W-substituted rutile GeO$_2$ (P42/mnm) ([W] = 7.5×10²⁰ cm⁻³, 2.08% of Ge sites), neutral dopant array, unrelaxed cell (undoped r2SCAN lattice), site symmetry mmm, SOC off; LAK on r2SCAN geometries (remark: not checked against measurements; another form is close in energy, and other methods may prefer it); shift of the valence band edge on doping (aligned at the host's cores) -0.011 eV; spectral weight kept by the valence band edge 100 %; share of the valence band edge on W 0.0 %; spin splitting of the valence band edge (minority minus majority) 0.005 eV; shift of the conduction band edge on doping (aligned at the host's cores) 0.089 eV; spectral weight kept by the conduction band edge 97 %
antipolar orthorhombic (Pbca) HfO2 with Gd on 12.5% of the cation sites and F on 6.25% of the anion sites, stress-free, one quasi-random Hf28Gd4O60F4 cell; LDA (remark: not checked against measurements); energy relative to the polar Pca21 phase -12.5 meV per formula unit
thermal Ni(dmap)2/CH$_3$CH(CH$_3$)OH ALD process for Ni on Ni(111), doses: 10 Pa for 2 s then 100 Pa for 10 s, with 5 s purges, dmap: 1-dimethylamino-2-propoxide; a mean-field microkinetic model on rev-vdW-DF2 (worse than guessing on published processes) (remark: this model missed its lab check; may miss an oxide, with no Hubbard U; the model has no sink for the precursor's carbon, so any that stays limits growth; no growth of Ni, with solid C favoured; that may be false, as this functional puts deposition too far uphill; the precursor alone deposits more if its residues can form a compound); net Ni growth per cycle (200 °C) 0.00 atoms/nm²; net Ni growth per cycle (400 °C) 0.14 atoms/nm²
Ge(100)-(2×1), with one Cl on each dimer atom, etch step (*Ge)2(*GeCl)GeCl + Cl2(g) → (*Ge)(*GeCl)GeCl2 + *GeCl (Cl2 breaking the Ge-Ge back bond), 1.28 nm² cell; r2SCAN+rVV10 (remark: this method missed its lab check on barriers; a lower path may exist; its electronic state is in doubt); activation barrier (from the adsorbed state) 1.16 eV; transition-state energy (relative to the separated reactants) 0.97 eV; reverse barrier 2.56 eV; overall barrier (largest rise from any state to a later one) 1.16 eV
β-Si$_3$N$_4$(0001) terminated with 6.0 NH$_2$ and 6.0 NH groups per nm², reaction N-H* + Mn(iPr-amd)2 → N-Mn(iPr-amd)* + HiPr-amd (first ligand exchange; iPr-amd = N,N'-diisopropylacetamidinato), in-plane supercell area 1.50 nm²; r2SCAN+rVV10; zero-point correction to the activation barrier (from the adsorbed state) -0.13 eV; zero-point correction to the transition-state energy (relative to the separated reactants) -0.12 eV; zero-point correction to the adsorption energy before reaction 0.01 eV; zero-point correction to the reaction energy (from the separated reactants to the separated products) 0.02 eV
P42/nmc tetragonal ZrO$_2$, Nd on 6.25% of cation sites, compensating O vacancies on 1.56% of O sites, in-plane cell vectors of the polar phase's (001) plane scaled by 0% biaxial strain, own orientation of lowest energy, one special quasi-random Zr$_{30}$Nd$_2$O$_{63}$ cell; r2SCAN+rVV10 (remark: not checked against measurements); mean optical permittivity 5.01
free-standing ($\bar{1}$11) slab of monoclinic (P21/c) HfO$_2$ with 6 cation layers, with 2 H2O taken up on each face, doped with 1 Ti for Hf per 44 Å² cell, dopants in the outermost cation layer; LDA on r2SCAN+rVV10 geometries (remark: not checked against measurements); solution energy (taking up rutile TiO2 and giving off monoclinic HfO2) 0.210 eV per Ti
wurtzite AlN (space group P63mc), B on Al's site next to Mg on Al's site, charge 0, spin 1/2, about Cs symmetry, nucleus: Al with 4 N at 1.87 to 1.90 Å, 1.9 Å from the atom with the most spin; HSE06 (remark: the isotropic part lacks core polarization); isotropic ²⁷Al hyperfine coupling a -25.2 MHz; axial ²⁷Al hyperfine coupling b (A∥ = a + 2b) 1.41 MHz
amorphous In-Zn oxide (In:Zn = 2:1), O atom (bonded to 4 In; 3.93 Å from the defect) at interstitial H (charge -1; as H on metal; nearest metals In at 1.8 Å, In at 2.1 Å, In at 2.4 Å, Zn at 3.0 Å and Zn at 3.1 Å); r2SCAN (remark: such values missed their lab check; a learned potential made the glass; usually not the lowest form at this charge); quadrupole coupling C_Q of ¹⁷O -2.50 MHz; field-gradient asymmetry η 0.48
MgZnO$_2$ (Pmc21) with Al replacing 12.5% of the Zn atoms, i.e. 2.6×10²¹ Al atoms per cm³, non-SOC calculation, ordered alloy host at its undoped r2SCAN lattice constants, periodic neutral impurity array; TASK on r2SCAN geometries (remark: not checked against measurements); dopant scattering potential for electrons (rms matrix element times cell volume, between states 0.96 Å⁻¹ apart and 1.88 eV from the band edge) 30 eV Å³
amorphous Ga-Zn oxide (Ga:Zn = 5:1), O atom (bonded to 2 Ga and 1 Zn; 3.98 Å from the defect) at an O vacancy (charge 0; the missing O was bonded to 3 Ga; nearest metals Ga at 1.5 Å, Ga at 1.6 Å, Ga at 2.2 Å, Ga at 3.1 Å and Zn at 3.5 Å); LAK on r2SCAN geometries (remark: such values missed their lab check; a learned potential made the glass; the sign means little, as η is near 1); quadrupole coupling C_Q of ¹⁷O -4.04 MHz
Si dangling bond (backed by one Ge, one O and one Si) near the interface of HfO$_2$/SiO$_2$ on Si$_{0.5}$Ge$_{0.5}$(001) strained to Si, 0.4 Å into the Si0.5Ge0.5 from interface 4, the lower (001) face of Si0.5Ge0.5 against SiO2, total charge 0, reaction: among the atoms of Si• + HF, a step that breaks Hf-F and forms Si-F; RPBE (remark: one path at one site in one model; the reactants have a lower arrangement; the products have a lower arrangement; not checked against measurements); reaction energy (final less initial state) 0.73 eV
gaseous InClBr, name: bromochloroindium; binary-encounter-Bethe (BEB) theory on G0W0 levels//ωB97X-D3(BJ) (remark: not checked against measurements); electron-impact ionization rate coefficient (Maxwellian electrons, kT = 2 eV) 4.3e-16 m³/s; electron-impact ionization rate coefficient (Maxwellian electrons, kT = 3 eV) 3.4e-15 m³/s; electron-impact ionization rate coefficient (Maxwellian electrons, kT = 5 eV) 2.1e-14 m³/s; electron-impact ionization rate coefficient (Maxwellian electrons, kT = 10 eV) 9.6e-14 m³/s
gas-phase ligand-exchange reaction WH$_3$Br$_2$ + BH$_3$ → WH$_4$Br + BH$_2$Br; r2SCAN-D4//ωB97X-D3(BJ) (remark: not checked against measurements; strong spin-orbit coupling is left out); reaction enthalpy at 298 K 68.3 kJ/mol
HfZrO4 (space group Pc), Mg on Hf's site next to W on Hf's site, polar orthorhombic phase, Hf and Zr in alternate (001) planes, charge -2, spin 1, about C1 symmetry, nucleus: O with 1 W at 2.06 Å, 1 Hf at 2.13 Å and 1 Zr at 2.14 Å, 2.06 Å from the atom with the most spin; HSE06; net p spin on the atom (in its PAW sphere) 0.017 electrons
free-standing (001) slab of antipolar orthorhombic (Pbca) ZrO$_2$ with 6 cation layers, La in the cation layer nearest the surface, 2 La-for-Zr substitution and 1 missing O per 53 Å² cell, nothing adsorbed, axes of the 10.1 × 5.3 × 5.1 Å cell; one-shot HSE06 on r2SCAN+rVV10 orbitals and geometries (remark: not checked against measurements; the k-mesh can miss a band edge); ionisation energy (face near the dopants) 6.49 eV; ionisation energy (far face) 7.74 eV; electron affinity (face near the dopants) 1.93 eV; electron affinity (far face) 3.17 eV; calculated band gap (counting any surface states) 4.57 eV
Si$_3$H$_8$ adsorbate on Si-terminated TaSi$_2$(10$\bar{1}$2) bearing 7.9 Cl atoms nm⁻², slab cell with a surface area of 1.53 nm²; r2SCAN+rVV10//rev-vdW-DF2 (remark: the same calculation in rev-vdW-DF2 missed its lab check on clean surfaces; the surface itself rearranges; the layer rearranges into a lower form than its reference; an adsorbed state may be short-lived; it may split as it lands; may include a further rebuilding of the surface; the clean surface was searched harder than the layer; it binds differently on the clean surface); change in adsorption energy from the clean surface (positive if weaker) 0.83 eV
Ni$_3$Si (space group Pm$\bar{3}$m), Nb in solid solution, chemical-potential range limited by precipitation of the pure elements or by vacancies forming spontaneously, without other compounds as competing phases; RPBE on r2SCAN geometries (remark: the same calculation in r2SCAN missed its lab check; this route is in doubt); equilibrium activation energy of diffusion by Ni vacancies, from its most stable site (Ni-rich) 3.77 eV; equilibrium activation energy of diffusion by Ni vacancies, from its most stable site (Si-rich) 1.40 eV
bare RuO2(110), ordered monolayer of the thiol C8H18S (R-SH → RS* + H*, R = octyl, H* on a surface anion), 2.55 molecules per nm², 1 per cell; rev-vdW-DF2 (remark: r2SCAN+rVV10's magnetism here may be an artefact; without spin, though the layer may be magnetic); number of gauche bonds in the tails 0 per cell; mean number of bonds to the surface 1 per molecule; bond length from the molecule's S to the surface's Ru 2.31 Å
HCOOH* → CHOH* + O* on EtCp-precovered Ir(111) (1.2 EtCp/nm²), slab cell with a surface area of 1.61 nm²; RPBE//rev-vdW-DF2; reverse activation barrier from the separately adsorbed products 0.68 eV
amorphous Ga-Zn-O with Ga:Zn = 2:1, O atom (bonded to 3 Ga; 2.82 Å from the defect) at an O vacancy holding one H (charge +1; as H on metal; the missing O was bonded to 2 Ga and 1 Zn; nearest metals Ga at 1.6 Å, Zn at 2.4 Å, Ga at 2.4 Å, Ga at 3.1 Å and Ga at 3.1 Å); HSE06 on r2SCAN geometries (remark: such values missed their lab check; a learned potential made the glass); quadrupole coupling C_Q of ¹⁷O 5.88 MHz
bare Cu(111), band of the bend of CH bonded to two C (mixed with the C-C stretch of CH bonded to two C; bend of CH bonded to two C and Cu; the 4th highest in wavenumber of 8 such; one mode per cell) at the reacting site after the step aniline → NHPh* + H* (aniline dissociates at a bond to H), 0.9 nm² cell; rev-vdW-DF2 (remark: not checked against measurements; the product may have lower forms); infrared intensity (per cell, field normal to the surface) 0.0 km/mol
zincblende InP (space group F$\bar{4}$3m), defect pair of substitutional boron on the indium site and an interstitial hydrogen atom, charge 0, spin 1/2, about C3v symmetry, nucleus: P with 1 H at 1.94 Å and 3 In at 2.54 Å, with the most spin; DD-PBE0 on HSE06 geometries (remark: this charge is never the stable one); net spin on the atom (in its Voronoi cell) 0.504 electrons
splitting of surface-bound NO into adsorbed nitrogen and oxygen atoms on Si/Ti-terminated Ti$_5$Si$_3$(0001); rev-vdW-DF2 (remark: this method missed its lab check; the program warned about an electronic state); activation barrier from the adsorbed reactant 0.21 eV
a-InGaZnO$_4$ (low density, 4.75 g/cc), Ga atom (bonded to 4 O; 3.03 Å from the defect) at an O vacancy holding two H (charge 0; as two H on metals; the missing O was bonded to 2 In, 1 Ga and 1 Zn; nearest metals In at 2.0 Å, Ga at 2.3 Å, Zn at 2.6 Å, In at 2.6 Å and Zn at 3.5 Å); r2SCAN (remark: such values missed their lab check; a learned potential made the glass; includes a lasting rearrangement of the glass); quadrupole coupling C_Q of ⁷¹Ga -19.3 MHz; field-gradient asymmetry η 0.32
amorphous phase of In-Ga-Zn-O with 2:3:1 cation stoichiometry, O atom (bonded to 1 In, 1 Ga and 2 Zn; 2.91 Å from the defect) at an O vacancy (charge 0; the missing O was bonded to 2 Ga and 1 Zn; nearest metals Ga at 0.9 Å, Ga at 2.0 Å, Zn at 2.2 Å, Zn at 2.9 Å and Ga at 3.2 Å); HSE06 on r2SCAN geometries (remark: such values missed their lab check; a learned potential made the glass; includes a lasting rearrangement of the glass); quadrupole coupling C_Q of ¹⁷O 2.97 MHz
one Ag adatom at the A step of Pd(111), the step with a square microfacet; transition-state theory on r2SCAN+rVV10 with PBEsol's prefactor (remark: this method missed its lab check on barriers; the slab's magnetism may be an artefact; the prefactor is assumed, and may be tenfold off); rate per path of descending the step by exchange (25 °C) 36 s⁻¹; rate per path of descending the step by exchange (100 °C) 4900 s⁻¹; rate per path of descending the step by exchange (250 °C) 1.3e+06 s⁻¹; rate per path of descending the step by exchange (400 °C) 2.9e+07 s⁻¹
amorphous HfO2 on amorphous In3GaZn2O8, O atom (bonded to 1 O at 1.45 Å and 2 Hf at 2.05 to 2.23 Å; bonded to the added O; 0.9 Å into the amorphous HfO2 from the interface) at interstitial O (charge 0; 1.0 Å into the amorphous HfO2 from the interface) in a stack; PBEsol ΔSCF on HSE06 geometries (remark: atoms' shifts narrowly missed their lab check; one small model of the interface); core-level O 1s binding-energy shift (relative to the same atom without the defect) 2.37 eV; initial-state part of the O 1s shift (relative to the same atom without the defect) 1.95 eV; final-state (screening) part of the O 1s shift (relative to the same atom without the defect) 0.42 eV
MoSSe homobilayer with atomic sequence Se-Mo-S-S-Mo-Se from the bottom, on the sliding pathway from AbA BcB to AbA CaC, layers pressed together at 8 GPa, registry given from bottom to top, anions as capital letters; rev-vdW-DF2 (remark: not checked against measurements; sensitive to the choice of valence shells); energy of a shear domain wall (Frenkel-Kontorova model) 1.785 eV/nm; energy of a tensile domain wall (Frenkel-Kontorova model) 2.865 eV/nm; width of a tensile domain wall (Frenkel-Kontorova model) 3.15 nm
Al3Ir (space group P63/mmc), free-standing 0.79 nm diameter [10-10] nanowire, 24 atoms per repeat, as Al18Ir6; r2SCAN (remark: this method missed its lab check on elements' work functions); work function 4.43 eV
Al (space group Fm$\bar{3}$m), atomic N adsorbate on the (111)-oriented surface, unreconstructed stepped (332) surface with 13.1 Å wide terraces separated by close-packed, {111}-microfaceted B steps, one N every 8.5 Å along the step direction; RPBE on rescaled PBEsol geometries (remark: the same calculation in r2SCAN+rVV10 missed its lab check); binding energy to the step (from its best terrace site to its best step site, positive if it gathers at steps) 0.09 eV; change in the step energy per length (on moving the N from the terrace to the step) -10 meV/Å; log10 of the ratio of its best step site's occupancy to its best terrace site's (dilute Boltzmann estimate at 25 °C) 1.5; log10 of the ratio of its best step site's occupancy to its best terrace site's (dilute Boltzmann estimate at 200 °C) 0.9; log10 of the ratio of its best step site's occupancy to its best terrace site's (dilute Boltzmann estimate at 400 °C) 0.7
(2×2)-O/Ru(0001) (0.25 ML, hcp hollow), C atom (bonded to 3 H and C) of intact adsorbed HNEtMe, adsorbed at an areal density of 0.99/nm²; PBEsol ΔSCF on r2SCAN+rVV10 geometries (remark: its lab check passed, but had no case like this; the hole is probably overscreened in this small cell); core-level C 1s binding energy (from the Fermi level, calibrated to one measured line) 285.22 eV